Simulation summary

r2SCAN+rVV10 predicts that a near-interface V_Mo in a-SiO$_{2}$/1L MoS$_{2}$ (3.1 Å into the monolayer MoS2 from interface 2, at a site bonded to 6 S) (remark: one site in one model; shallow levels aren't counted; includes a wider rearrangement of the stack; the carrier is trapped on other atoms nearby) has a stable charge with the Fermi level at the VBM of monolayer MoS2 of 1 e and a stable charge with the Fermi level at the CBM of monolayer MoS2 of -2 e.

r2SCAN+rVV10 predicts that a V_S–NH complex near the a-HfO$_{2}$/monolayer MoS$_{2}$ interface (1.5 Å into the monolayer MoS2 from interface 1) (remark: one site in one model; shallow levels aren't counted; the passivant doesn't stay bonded at the defect; includes a wider rearrangement of the stack) has a stable charge with the Fermi level at the VBM of monolayer MoS2 of 2 e and a stable charge with the Fermi level at the CBM of monolayer MoS2 of 0.00 e.